Computed values

Compound  Symmetry  Theory  Remark  Result  measured
ZrNiGe  Pnma  r2SCAN with spin–orbit coupling  The undoped crystal's own electrons and holes change the coefficient by 10 μV/K or more up to 10²¹ per cm³ at 300 K, up to 10²¹ at 600 K and up to 10²¹ at 900 K, and the second set's often at heavier doping and lower temperature too. Those values, of which some even have their sign reversed, hang on the overlap, and on giving electrons and holes the same relaxation time. HSE06 gives these bands no gap  S (undoped, τ ∝ 1/DOS, 300 K) 21 μV/K; S (undoped, τ ∝ 1/DOS, 600 K) -1 μV/K; S (undoped, τ ∝ 1/DOS, 900 K) -15 μV/K  -
Cu₂GeTe₃  Imm2  PBEsol with spin–orbit coupling  -  electrical resistivity along the a axis at room temperature 58 μΩ cm; b-axis resistivity at room temperature 87 μΩ cm; ρc(300 K) 88 μΩ cm  Cu2GeTe3 (phase not stated): resistivity = 256.4 μΩ cm (298 K, conductivity, metallic compound), resistivity = 256.4 μΩ cm (298 K, conductivity, metallic)